We ran r²SCAN+D3(BJ)-ATM on a vanadium-on-Zn substitution in ordered Cd0.5Hg0.25Zn0.25Te [Amm2] (1 in 4) and found that its substitution energy is 0.75 eV.
We ran r²SCAN+rVV10 on a Zn-on-Si substitution (Zn_Si) (site 3 of 3) in ordered PdGe0.25Si0.75 [Pm] (1 in 12) and found that its substitution energy is -0.34 eV.
When a Sn-on-Bi substitution (Sn_Bi) in Cu2InBi2Se2O4 [I4/mmm] (1 in 8) is calculated with rVV10, the substitution energy is 0.02 eV.
When an In-on-Ga substitution (In_Ga) (2-fold site) in SrNi2Ga9 [P6/mmm] (1 in 18) is calculated with r²SCAN+SOC (remark: doubtful: it includes the strain energy of another functional's geometry), the substitution energy is 0.63 eV.
When Na substituting for Pd in PdSe2 [Pa-3] (1 in 8) is calculated with r²SCAN+SOC, the substitution energy is -1.09 eV.
We ran vdW-DF2 on a Ga-on-Nb substitution (Ga_Nb) (12-fold site) in Nb5Te4 [I4/m] (1 in 25) (remark: doubtful: it includes the strain energy of another functional's geometry) and found that its substitution energy is -3.68 eV.
When an In-on-Cd substitution (In_Cd) (next to 4 Se) in ordered Cd0.6Zn0.4Se0.4Te0.6 [Cm] (1 in 9) is calculated with r²SCAN+D4 (remark: doubtful: it includes the strain energy of another functional's geometry), the substitution energy is 1.02 eV.
We ran r2SCAN on a Ga-on-In substitution (Ga_In) (site 1 of 2) in InBP2 [P3m1] (1 in 8) and found that its substitution energy is -1.09 eV.
We ran PET-OMat-S (machine-learned potential) on a Pb-on-In substitution (Pb_In) (site 3 of 3) in In3N2P [Cmc2_1] (1 in 12) and found that its substitution energy is 1.28 eV.
When a C-on-N substitution (C_N) in Y2SnN [P6_3/mmc] (1 in 8) is calculated with HSE06, the substitution energy is 2.13 eV.
We ran r²SCAN-L on an Ag-on-Zn substitution (Ag_Zn) (site 1 of 3) in CaZn11 [I4_1/amd] (1 in 22) (remark: doubtful: it includes the strain energy of another functional's geometry) and found that its substitution energy is -0.23 eV.
When a P-on-Ge substitution (P_Ge) (site 2 of 5) in Sn2Ge5 [P-1] (1 in 20) is calculated with PET-OMat-S (machine-learned potential), the substitution energy is 0.37 eV.